{"formula": "Sc5Pt4Zn", "sg": "P4/mmm", "case": "Au substituting for Pt (next to 5 Pt, 8 Sc and 1 Zn), 1 in 16", "xc": "DFT-PBEsol", "electronic density of states near the Fermi level (within about 0.4 eV) [states/eV per atom]": 0.647}